Crystal	System	Theory	Remark	Result
polar o-phase (Pca21) HfO₂ (110) film with 8 layers of metal ions and vacuum on both sides	polar axis c, with 2 H2O taken up on each face per 36 Å² cell	r2SCAN+rVV10	not checked against measurements; sensitive to the arrangement of H	abs(E_vac(top face) − E_vac(bottom face)) 0.01 eV; ionization energy shift with respect to the bare film (referenced to the bulk band edge, average of both faces) 0.53 eV
free-standing (112) slab of tetragonal (P42/nmc) Hf₀.₅Zr₀.₅O₂ with 8 cation layers	indexed on a 3.6 × 3.6 × 5.2 Å cell, Hf and Zr in alternate planes, with 1 × (O replaced by NH) on each face per 37 Å² cell	HSE06 on r2SCAN+rVV10 geometries	not checked against measurements; it may have no barrier to the lower form; sensitive to the arrangement of H; only metastable	abs(E_vac(top face) − E_vac(bottom face)) 0.74 eV
unsupported (110) thin film of I41/amd anatase TiO₂ with a thickness of 12 metal-atom layers	with 1 H2O taken up on each face per 25 Å² cell	r2SCAN on r2SCAN+rVV10 geometries	not checked against measurements; sensitive to the arrangement of H	abs(E_vac(top face) − E_vac(bottom face)) 0.00 eV
a free-standing (110) film of 6 cation layers cut from tetragonal (P42/nmc) ZrO2	indexed on a 3.6 × 3.6 × 5.2 Å cell, with 1 NH3 taken up on each face per 26 Å² cell	LDA on r2SCAN+rVV10 geometries	not checked against measurements; it may have no barrier to the lower form; sensitive to the arrangement of H; only metastable	abs(E_vac(top face) − E_vac(bottom face)) 0.04 eV